Within r²SCAN, monoclinic ScHf2 (C2/c, No. 15) is found to have a (ρλ)_max (worst transport axis) of 20.2 ×10⁻¹⁶ Ω m². rhombohedral PdPt2Ag4 (R-3m, No. 166) was studied in r²SCAN, where its DOS at EF with SOC equals 0.42 per eV per atom.